First-principles data

According to rev-vdW-DF2//r²SCAN+rVV10, the reaction Sn* + iPrOH(g) → Sn(OiPr)* + H* (on O) at a top Sn atom (originally bonded to 5 O) on bare rutile-phase SnO2(110) slab (1.29 nm² cell) (remark: not checked against measurements; a state may be metastable; sensitive to the slab's thickness) has a reaction energy of the ligand's uptake of -1.87 eV.